DFT results

When the Tb-Ag-Pb compound TbAgPb (P6$_{3}$mc, #186) is calculated with r2SCAN, the average Bader charge of Tb is 1.53 e, the average Bader charge of Ag is -0.67 e and the average Bader charge of Pb is -0.86 e.
We ran r2SCAN on the Sc-Rh-Pd compound Sc$_{3}$Rh$_{2}$Pd (P4/mmm, #123) and found that its average Bader charge of Sc is 1.58 e, its average Bader charge of Rh is -1.64 e and its average Bader charge of Pd is -1.46 e.
When the erbium rhenium silicide Er$_{2}$Re$_{3}$Si$_{5}$ (P4/mnc, #128) is calculated with r2SCAN, the average Bader charge of Er is 1.62 e, the average Bader charge of Re is -0.85 e and the average Bader charge of Si is -0.14 e.
We ran r2SCAN on the Au-Zn-In compound Au$_{9}$ZnIn$_{2}$ (P$\bar{1}$, #2) and found that its average Bader charge of Au is -0.27 e, its average Bader charge of Zn is 0.66 e and its average Bader charge of In is 0.90 e.
When SrFrAt$_{3}$ (Cmcm, #63) is calculated with r²SCAN+rVV10, the average Bader charge of Fr is 0.80 e, the average Bader charge of Sr is 1.51 e and the average Bader charge of At is -0.77 e.
We ran r2SCAN on the In-Sn-Bi compound In$_{9}$Sn$_{2}$Bi (P4/mmm, #123) and found that its average Bader charge of In is 0.06 e, its average Bader charge of Sn is -0.15 e and its average Bader charge of Bi is -0.28 e.
When GdGa3(BO3)4 (R32) is calculated with r2SCAN, the average Bader charge of Gd is 2.26 e, the average Bader charge of Ga is 2.09 e, the average Bader charge of B is 2.43 e and the average Bader charge of O is -1.52 e.
We ran r²SCAN+rVV10 on C$_{14}$H$_{16}$N$_{2}$O$_{3}$ (P$\bar{1}$, #2) and found that its average Bader charge of C is 0.31 e, its average Bader charge of H is 0.05 e, its average Bader charge of O is -1.17 e and its average Bader charge of N is -0.84 e.
We ran r²SCAN+rVV10 on the gold molybdenum telluride AuMo$_{6}$Te$_{6}$ (C2, #5) and found that its average Bader charge of Au is -0.28 e, its average Bader charge of Mo is 0.47 e and its average Bader charge of Te is -0.43 e.
We ran r2SCAN on the strontium indium oxide Sr$_{3}$In$_{2}$O$_{6}$ (I4/mmm, #139) and found that its average Bader charge of Sr is 1.60 e, its average Bader charge of In is 1.84 e and its average Bader charge of O is -1.42 e.
We ran r²SCAN+rVV10 on C3H9N3O2 (P212121) and found that its average Bader charge of C is 1.30 e, its average Bader charge of H is 0.30 e, its average Bader charge of O is -1.29 e and its average Bader charge of N is -1.35 e.
We ran r²SCAN+rVV10 on MnP$_{2}$S$_{6}$ (C2, #5) and found that its average Bader charge of Mn is 1.33 e, its average Bader charge of P is 1.25 e and its average Bader charge of S is -0.64 e.
We ran r2SCAN on Cu2InAlS4 (I-42m) and found that its average Bader charge of Cu is 0.52 e, its average Bader charge of In is 1.34 e, its average Bader charge of Al is 2.33 e and its average Bader charge of S is -1.18 e.
We ran r2SCAN on ZrHfCS (P6$_{3}$mc, #186) and found that its average Bader charge of Hf is 1.89 e, its average Bader charge of Zr is 1.78 e, its average Bader charge of C is -2.25 e and its average Bader charge of S is -1.42 e.
When SrCu2(BO3)2 (I-42m) is calculated with r²SCAN+U, the average Bader charge of Sr is 1.69 e, the average Bader charge of Cu is 1.19 e, the average Bader charge of B is 2.41 e and the average Bader charge of O is -1.48 e.
When the Ir-Pd-Zn compound IrPdZn$_{6}$ (Pmm2, #25) is calculated with r2SCAN, the average Bader charge of Ir is -1.14 e, the average Bader charge of Pd is -0.68 e and the average Bader charge of Zn is 0.30 e.